Computed values

[DFT (r2SCAN)] O adatom on bcc W(110), one per surface cell, surface cell area 114 Å²: mean W-O bond length between added atoms and the substrate = 2.05 Å